Computed values

At the r2SCAN meta-GGA level, NaMgF3 [Pnma] shows a mean net atomic charge of Na from Bader analysis of 0.91 e, a mean net atomic charge of Mg from Bader analysis of 1.79 e and a mean net atomic charge of F from Bader analysis of -0.90 e. According to HSE06 hybrid DFT, C16H18O3 [P21] has a theoretical band gap E_g of 3.42 eV. At the r2SCAN meta-GGA level, Pd5AuIn3 intermetallic [P63/mcm] shows an imaginary part of the interband dielectric function at 0.5 eV of 90, an imaginary part of the interband dielectric function at 0.75 eV of 52, an imaginary part of the interband dielectric function at 1 eV of 34, an imaginary part of the interband dielectric function at 1.25 eV of 18, an imaginary part of the interband dielectric function at 1.5 eV of 12 and an imaginary part of the interband dielectric function at 2 eV of 9.6. At the r2SCAN shifted to the HSE06 gap + SOC level, Ra2ZnBi2 intermetallic [Ibam] shows a theoretical absorption threshold measured from the band-gap energy of 0.07 eV, a photon energy at which the direct absorption coefficient reaches 10 μm⁻¹ of 1.09 eV, an optical absorption coefficient for vertical transitions at a wavelength of 589 nm of 36 per μm and an ideal solar cell efficiency for a 0.5 μm thick absorber with direct absorption only of 1.2 %. According to r2SCAN meta-GGA, Y5Cu4Zn intermetallic [P4/mmm] has an optical reflectivity R at 450 nm of 37 %, an optical reflectivity R at 550 nm of 40 %, an optical reflectivity R at 633 nm of 44 % and an optical reflectivity R at 650 nm of 46 %. According to r2SCAN meta-GGA, Pd12AgBi3 [P4/mmm] has a Bi 6p electron count per atom (filled states) of 2.9 and an occupied Bi 6p band centre relative to E_F of -4.62 eV. According to HSE06 hybrid DFT, Tl2U3O8(IO3)4 [P-1] has a theoretical band gap E_g of 3.68 eV. According to r2SCAN+rVV10, the rubidium magnesium tin chloride Rb2MgSnCl6 [Fm-3m] has a Mg–Cl nearest-neighbor distance of 2.48 Å, a Sn–Cl nearest-neighbor distance of 2.76 Å and a Rb–Cl nearest-neighbor distance of 3.71 Å. According to r2SCAN meta-GGA, LaScNi2 intermetallic [Amm2] has a stiffness coefficient c11 of 107 GPa, a stiffness coefficient c12 of 61.0 GPa, a stiffness coefficient c13 of 67.7 GPa, a stiffness coefficient c22 of 91.2 GPa, a stiffness coefficient c23 of 50.4 GPa and a stiffness coefficient c33 of 99.1 GPa. According to r2SCAN meta-GGA, the strontium gold aluminum silicide Sr2Au6AlSi [R-3m] has an optical reflectivity R at 450 nm of 49 %, an optical reflectivity R at 550 nm of 60 %, an optical reflectivity R at 633 nm of 65 % and an optical reflectivity R at 650 nm of 65 %. According to r2SCAN meta-GGA, Ca3LaSn2 intermetallic [Pmc21] has a magnetic moment of 0.16 μ_B/atom. At the r2SCAN+rVV10 shifted to the HSE06 gap level, RbTbSeS [R3m] shows an ordinary refractive index at 589 nm of 2.38 and a n (E ∥ c, λ = 589 nm) of 2.25. At the r2SCAN meta-GGA level, Sr3CaAu4 [Im-3m] shows a bare conduction-electron plasma energy E_p of 5.87 eV, a lowest-energy plasmon of 10.60 eV, a plasmonic figure of merit −ε′/ε″ at 633 nm of 0.99, a solar absorptance α_s (opaque) of 36 %, a daylight transmittance of a 10 nm film of 67 % and a mean ε2 over 800–2500 nm (interband only, no Drude term) of 5.4. At the r2SCAN+rVV10 level, Rb2Co3Se4 [Fmmm] shows a mean net atomic charge of Rb from Bader analysis of 0.79 e, a mean net atomic charge of Co from Bader analysis of 0.41 e and a mean net atomic charge of Se from Bader analysis of -0.70 e. At the r2SCAN meta-GGA level, Y4Mg3Al intermetallic [R-3m] shows a mean ε2 over 800–2500 nm (interband only, no Drude term) of 22. At the r2SCAN+rVV10 level, KI2 [I4/mmm] shows a heat of formation of -1.10 eV per atom. According to r2SCAN meta-GGA, Zr4NbPd3 intermetallic [P4/mmm] has a plasma frequency of 3.88 eV, a r.m.s. Fermi speed of 3.44 ×10⁵ m/s, an electrical resistivity times electron MFP of 12.1 ×10⁻¹⁶ Ω m², an ω_p,min of 3.24 eV, a largest principal value of ω_p of 4.17 eV and a ρλ along the most favorable axis of 10.3 ×10⁻¹⁶ Ω m². At the r2SCAN meta-GGA level, the gadolinium silver silicide GdAgSi [P-62m] (remark: metallic, and in good metals electrons carry most of the heat) shows a Pugh ratio (K/G) of 1.65, a speed of sound (longitudinal) of 4.54 km/s, a transverse speed of sound of 2.63 km/s, an average sound speed v_avg of 2.91 km/s, a Θ_D of 317 K and a lower limit of lattice thermal conductivity of 0.73 W/m-K. At the r2SCAN meta-GGA level, Rb2Pb(CO3)2 [R-3m] shows a heat of formation of -1.70 eV per atom. According to r2SCAN+rVV10, the sodium plutonium zirconium telluride Na2PuZrTe4 [P2/m] has a volume per atom of 30.1 A^3/atom. According to r2SCAN meta-GGA, NbFeNiRh intermetallic [Pmmm] has a volume per atom of 13.3 A^3/atom. At the r2SCAN+rVV10 level, Ba4PdAu intermetallic [C2/c] shows a total spin mag. moment incl. SO coupling of 0.05 μB per formula unit. At the r2SCAN meta-GGA level, Sr4Ta2O9 [Pbcn] shows a volume per atom of 15.3 A^3/atom. According to r2SCAN meta-GGA, the lead uranium sulfide PbU2S5 [P21/c] has a U–S nearest-neighbor distance of 2.68 Å and a Pb–S nearest-neighbor distance of 2.79 Å. According to r2SCAN+U, the magnesium iron chromium oxide MgFeCr4O8 [Cm] has an electron effective mass at 9° from the c axis of 0.83 m_0, an electron effective mass along the b axis of 0.89 m_0 and an electron mass in a direction 9° away from the perpendicular to the b–c plane of 1.4 m_0. At the r2SCAN+U+rVV10 level, CsZnCrCl6 [P312] shows a Cr–Cl nearest-neighbor distance of 2.36 Å, a Zn–Cl nearest-neighbor distance of 2.45 Å and a Cs–Cl nearest-neighbor distance of 3.41 Å. According to r2SCAN meta-GGA, Zr2MoCo intermetallic [P4/mmm] has a volume per atom of 17.6 A^3/atom. At the r2SCAN meta-GGA level, the erbium cobalt silicide ErCo3Si2 [Imma] shows a resistivity–mean free path product along the worst axis of 43.8 ×10⁻¹⁶ Ω m². According to r2SCAN+rVV10, C10H7N5O2 [Cc] has a heat of formation of 0.03 eV per atom. According to r2SCAN meta-GGA, the zirconium palladium nitride Zr3Pd2N [Cmmm] has a heat of formation of -1.03 eV per atom. At the r2SCAN meta-GGA level, C14 Nb2Ni3Si shows a stiffness coefficient c11 of 380 GPa, a stiffness coefficient c12 of 130 GPa, a stiffness coefficient c13 of 146 GPa, a stiffness coefficient c33 of 403 GPa and a stiffness coefficient c44 of 113 GPa. At the r2SCAN meta-GGA level, K4GdNp3O12 [Im-3m] shows a magnetic moment of 0.00 μ_B/atom.